First-principles data

| Formula | Symmetry | System | Theory | Result |
|---|---|---|---|---|
| Sc₄HfN₅ (010) surface | Immm, No. 71 | 8.9 Å thick film | DFT-r2SCAN | mean distance to the nearest neighbour 2.183 Å; distance between the film's outermost nuclei 6.722 Å; shortest distance between two atoms 2.086 Å |
| Ti₂Pd₂GaBi | I4̄2d, No. 122 | - | optB88-vdW | hole mass (harmonic mean over directions) 1.077 m_e |